Computed values

Q: What does PBEsol+D3(BJ) give for InGaAlN3 in Cc (remark: doubtful: it includes the strain energy of another functional's geometry)?
A: The energy relative to the Cm order with 71% unlike pairs is -0.794 meV/atom.